Compound	System	Method	Remark	Result
V_O near the orthorhombic HfO2(100)/amorphous SiO2 interface	depth 5.8 Å in o-HfO2 (from interface 1), 3-fold Hf-coordinated site	HSE	one site in one model; this method missed its lab check	A_iso(177Hf) of the atom with the highest spin population, q = -1 -39.4 MHz
oxygen vacancy near the HfO2/GaN(0001) interface	a-HfO2/GaN(000-1) N-face, interface 2, 3.5 Å into the a-HfO2, site bonded to 4 Hf	HSE	one site in one model; this method missed its lab check	A_iso(177Hf) of the atom with the highest spin population, q = +1 114.8 MHz